{"formula": "Zn_3 on Ru(0001) with 1 ML of H in fcc hollows", "case": "unreacted with the surface", "xc": "r2SCAN+rVV10", "remark": "this method missed its lab check", "E(heaped or upright) − E(flat-lying) [eV]": 0.45}
{"formula": "Pd3 cluster on defective freestanding 1L-MoS2, with 1 of every 16 top-face S atoms missing", "case": "unreacted with the surface", "xc": "rev-vdW-DF2", "remark": "the same calculation in r2SCAN+rVV10 missed its lab check; only one of the forms has an atom in the vacancy; the flat form isn't level", "E(heaped or upright) − E(flat-lying) [eV]": 3.04}
{"formula": "Nb_4 on clean Ti-terminated TiN(111)", "case": "unreacted with the surface", "xc": "RPBE", "remark": "the same calculation in r2SCAN+rVV10 missed its lab check; the slab's magnetism may be an artefact", "E(heaped or upright) − E(flat-lying) [eV]": 1.36}
{"formula": "a 5-atom Mn cluster on bare θ-TaN(0001), ending in Ta", "case": "unreacted with the surface", "xc": "RPBE", "remark": "the same calculation in r2SCAN+rVV10 missed its lab check; a larger cell may hold a lower, longer shape; the heaped form may be barely stable, or a saddle", "E(heaped or upright) − E(flat-lying) [eV]": 1.19}
{"formula": "Co cluster of 6 atoms on β-Si3N4(10-10) carrying 4.5 NH2/nm² and 4.5 NH/nm²", "case": "unreacted with the surface", "xc": "HSE06+D3(BJ)//r2SCAN+rVV10", "remark": "the same calculation in r2SCAN+rVV10 missed its lab check; may include a change of the surface itself; an atom lies within the surface; the program warned about an electronic state; the flat form isn't level", "E(heaped or upright) − E(flat-lying) [eV]": -1.00}
{"formula": "MgO(100)-supported Fe_4 cluster (bare support)", "case": "unreacted with the surface", "xc": "PBEsol", "remark": "the same calculation in r2SCAN+rVV10 missed its lab check; a larger cell may hold a lower, longer shape", "E(heaped or upright) − E(flat-lying) [eV]": -0.50}
{"formula": "a 6-atom Ru cluster on Si(111), with one CH3 on each top Si atom", "case": "unreacted with the surface", "xc": "PBEsol", "remark": "the same calculation in r2SCAN+rVV10 missed its lab check; may include a change of the surface itself; an atom lies within the surface; the lowest form lies wholly beneath the top layer; the flat form isn't level", "E(heaped or upright) − E(flat-lying) [eV]": 0.81}
{"formula": "Ir4 adsorbed on the fluorinated α-Al2O3(0001) surface with 15.3 bridging F atoms per nm²", "case": "unreacted with the surface", "xc": "PBEsol", "remark": "the same calculation in r2SCAN+rVV10 missed its lab check; the program warned about an electronic state", "E(heaped or upright) − E(flat-lying) [eV]": -0.17}
{"formula": "a 4-atom In cluster on monolayer 1T-PtSe2", "case": "unreacted with the surface", "xc": "PBEsol", "remark": "the same calculation in r2SCAN+rVV10 missed its lab check", "E(heaped or upright) − E(flat-lying) [eV]": 0.55}
{"formula": "Mg_2 supported on bare W2N(001) with the tetragonal β-Mo2N structure", "case": "unreacted with the surface", "xc": "RPBE", "remark": "the same calculation in r2SCAN+rVV10 missed its lab check; the heaped form may be barely stable, or a saddle; the surface is metastable, as it has a lower form", "E(heaped or upright) − E(flat-lying) [eV]": 1.53}
{"formula": "a 4-atom Nb cluster on monolayer 1T-HfS2", "case": "unreacted with the surface", "xc": "HSE06+D3(BJ)//r2SCAN+rVV10", "remark": "the same calculation in r2SCAN+rVV10 missed its lab check; rests on an intact structure that is metastable against reacting with the surface; the program warned about an electronic state; the flat form isn't level", "E(heaped or upright) − E(flat-lying) [eV]": -0.41}
{"formula": "IrO2(110)-supported Mo_3 cluster (bare support)", "case": "unreacted with the surface", "xc": "PBEsol", "remark": "the same calculation in r2SCAN+rVV10 missed its lab check; may include a change of the surface itself; rests on an intact structure that is metastable against reacting with the surface; the thin slab distorts", "E(heaped or upright) − E(flat-lying) [eV]": 3.25}
{"formula": "m-ZrO2(-111)-supported Ir_2 cluster (bare support)", "case": "unreacted with the surface", "xc": "rev-vdW-DF2", "remark": "the same calculation in r2SCAN+rVV10 missed its lab check; rests on an intact structure that is metastable against reacting with the surface; the heaped form may be barely stable, or a saddle", "E(heaped or upright) − E(flat-lying) [eV]": 1.74}
{"formula": "Sb_6 adsorbed on the (2×1) O/W(110) surface with 0.50 ML O in triply coordinated sites", "case": "unreacted with the surface", "xc": "RPBE", "remark": "the same calculation in r2SCAN+rVV10 missed its lab check; the flat form isn't level", "E(heaped or upright) − E(flat-lying) [eV]": 0.28}
{"formula": "niobium cluster (n = 5) on a monolayer MoSe2 support", "case": "unreacted with the surface", "xc": "PBEsol", "remark": "the same calculation in r2SCAN+rVV10 missed its lab check; the program warned about an electronic state; the flat form isn't level", "E(heaped or upright) − E(flat-lying) [eV]": -1.64}
{"formula": "a 6-atom Ru cluster on monolayer MoTe2", "case": "unreacted with the surface", "xc": "rev-vdW-DF2", "remark": "the same calculation in r2SCAN+rVV10 missed its lab check; rests on an intact structure that is metastable against reacting with the surface; its magnetic state differs between methods; the flat form isn't level", "E(heaped or upright) − E(flat-lying) [eV]": -0.99}
{"formula": "a 5-atom Sb cluster on bare TiC(100)", "case": "unreacted with the surface", "xc": "r2SCAN+rVV10", "remark": "this method missed its lab check", "E(heaped or upright) − E(flat-lying) [eV]": 1.21}
{"formula": "TaC(100)-supported Mg_5 cluster (bare support)", "case": "unreacted with the surface", "xc": "RPBE", "remark": "the same calculation in r2SCAN+rVV10 missed its lab check; a larger cell may hold a lower, longer shape", "E(heaped or upright) − E(flat-lying) [eV]": 0.34}
{"formula": "InP(110)-supported Zn_3 cluster (bare support)", "case": "unreacted with the surface", "xc": "rev-vdW-DF2", "remark": "the same calculation in r2SCAN+rVV10 missed its lab check; may include a change of the surface itself", "E(heaped or upright) − E(flat-lying) [eV]": 0.50}
{"formula": "a 4-atom Mn cluster on Al(111)", "case": "unreacted with the surface", "xc": "r2SCAN+rVV10", "remark": "this method missed its lab check", "E(heaped or upright) − E(flat-lying) [eV]": 0.88}
{"formula": "Re4 cluster on Rh(111)", "case": "unreacted with the surface", "xc": "RPBE", "remark": "the same calculation in r2SCAN+rVV10 missed its lab check", "E(heaped or upright) − E(flat-lying) [eV]": 0.84}
{"formula": "AlN(10-10)-supported Co_6 cluster (bare support)", "case": "unreacted with the surface", "xc": "HSE06+D3(BJ)//r2SCAN+rVV10", "remark": "the same calculation in r2SCAN+rVV10 missed its lab check; a larger cell may hold a lower, longer shape; the flat form isn't level", "E(heaped or upright) − E(flat-lying) [eV]": -0.05}
{"formula": "In_5 adsorbed on pristine rutile TiO2(110)", "case": "unreacted with the surface", "xc": "PBEsol", "remark": "the same calculation in r2SCAN+rVV10 missed its lab check; a larger cell may hold a lower, longer shape; depends on the slab's thickness", "E(heaped or upright) − E(flat-lying) [eV]": 0.36}
{"formula": "Ag2 supported on trimethylsilylated α-cristobalite SiO2(101) with OSiMe3 and OH surface densities of 2.4 and 2.4 nm⁻², respectively", "case": "unreacted with the surface", "xc": "HSE06+D3(BJ)//r2SCAN+rVV10", "remark": "the same calculation in r2SCAN+rVV10 missed its lab check; may include a change of the surface itself; an atom lies within the surface; the flat form isn't level", "E(heaped or upright) − E(flat-lying) [eV]": -0.04}
{"formula": "a 6-atom Bi cluster on bare Ge(100), with buckled dimers (p(2×2))", "case": "unreacted with the surface", "xc": "rev-vdW-DF2", "remark": "the same calculation in r2SCAN+rVV10 missed its lab check; may include a change of the surface itself", "E(heaped or upright) − E(flat-lying) [eV]": 0.41}
{"formula": "a 4-atom Ag cluster on hydroxylated monoclinic HfO2(-111), with 2.3 terminal OH and 2.3 bridging OH per nm²", "case": "unreacted with the surface", "xc": "rev-vdW-DF2", "remark": "the same calculation in r2SCAN+rVV10 missed its lab check", "E(heaped or upright) − E(flat-lying) [eV]": 0.22}
{"formula": "Zn_6/ZnO(10-10) (wurtzite, bare surface)", "case": "unreacted with the surface", "xc": "PBEsol", "remark": "the same calculation in r2SCAN+rVV10 missed its lab check; a larger cell may hold a lower, longer shape", "E(heaped or upright) − E(flat-lying) [eV]": 0.06}
{"formula": "Sn6 cluster on Ag(111)", "case": "unreacted with the surface", "xc": "PBEsol", "remark": "the same calculation in r2SCAN+rVV10 missed its lab check", "E(heaped or upright) − E(flat-lying) [eV]": 0.41}
{"formula": "GaAs(110)-supported Mn_5 cluster (bare support)", "case": "unreacted with the surface", "xc": "r2SCAN+rVV10", "remark": "this method missed its lab check; a larger cell may hold a lower, longer shape; the flat form isn't level", "E(heaped or upright) − E(flat-lying) [eV]": 0.71}